Computed values

MgTaPt₂ [P4/mmm, #123] / HSE06 / transverse speed of sound in a polycrystal: 2.528 km/s / elastic Debye temperature: 333.6 K
ScAsS₂ [P1, #1] / r2SCAN / transverse speed of sound in a polycrystal: 2.277 km/s / elastic Debye temperature: 260.9 K